Calculated properties

Crystal	Symmetry	Method	Remark	Excess enthalpy over a mechanical mixture of P2/m Cd₂Sn₄S₃Se₃ and P2/m Ge₂Sn₄S₃Se₃ [meV per atom]
CdGeSn₄S₃Se₃	#10	HSE06	doubtful: it includes the strain energy of another functional's geometry	8.964